{"compound": "AlN", "system": "As substituting for Al, net charge -2, off-centre As in the optimised geometry", "method": "PBEsol (partly with r²SCAN force constants) + T-matrix", "remark": "not checked against measurements; the defect's scattering is probably a little low; a weak resonance can come from the cell's size; from a small supercell, whose images affect the defect strongly", "frequency of resonant phonon scattering [THz]": 2.6}
{"compound": "InP", "space_group": "F-43m", "system": "Be on In's site at the intrinsic stacking fault on (111), charge -1, relative to its site in the bulk on the polar fault's lower-energy side", "method": "PBEsol on rescaled r²SCAN geometries (VASP)", "remark": "not checked against measurements; uncertain by about 0.005 eV from the potential step across the fault", "E_seg (hexagonal stacking, 0.4 Å from the fault midplane toward the cation face) [eV]": 0.053, "site energy at 3.0 Å from the fault center toward the anion face (hexagonal stacking) [eV]": 0.041, "E_seg (cubic stacking, 3.9 Å from the fault midplane toward the cation face) [eV]": 0.030}
{"compound": "monoclinic HfO2", "space_group": "P21/c", "system": "Na substituting for Hf, M_tot = 1 μ_B at q = 0, M_tot = 0 μ_B at q = -1, metastable state at q = 0", "method": "HSE06", "ΔQ (0/-1) [amu^½ Å]": 3.29, "largest single-atom relaxation between charge states 0 and -1 [Å]": 0.17}
{"compound": "surface reaction CH3NHCH2C_ads → CH3NHCHC_ads + H_ads on single-crystal Ni(111)", "method": "optB88-vdW//rev-vdW-DF2", "remark": "the same calculation in rev-vdW-DF2 missed its lab check", "barrier height from the adsorbed reactant to the transition state [eV]": 0.75}
{"compound": "clean arsenic-terminated silicon (001) surface, 2×1", "system": "reaction C (adatom) + As (top layer) → C (top layer) + As (adatom) (incorporation of an adatom), A = 2.36 nm² per surface cell", "method": "r²SCAN+rVV10", "avg. C-substrate bond distance (adatom) [Å]": 1.85, "average C–host bond length for C in the top layer [Å]": 1.90}
{"compound": "In-Ga-Zn oxide (amorphous, 2:1:1 metal atomic ratio)", "system": "O atom (bonded to 3 In and 1 Zn; 2.69 Å from the defect) at an O vacancy holding two H (charge +2; as one H on metal and a hydroxyl; the missing O was bonded to 3 In and 1 Zn; nearest metals Zn at 1.8 Å, In at 2.1 Å, In at 2.4 Å, In at 2.4 Å and Ga at 3.8 Å)", "method": "HSE06 on r²SCAN geometries", "remark": "such values missed their lab check; a learned potential made the glass", "¹⁷O QCC (C_Q) [MHz]": 2.81}
{"compound": "P2* → 2 P* on Al/Ir-terminated IrAl(110)", "method": "harmonic transition-state theory on RPBE//rev-vdW-DF2", "remark": "no saddle, and the path may rise further", "log10 kb (s⁻¹ per site, unit coverages) at 300 °C": 10.9}
{"compound": "SrPtGe", "space_group": "P213", "system": "after r2SCAN structural relaxation", "method": "r²SCAN", "G/A (ballistic) across (001) [×10¹⁵ S/m²]": 0.169, "G/A (ballistic) across (110) [×10¹⁵ S/m²]": 0.183, "G/A (ballistic) across (111) [×10¹⁵ S/m²]": 0.190}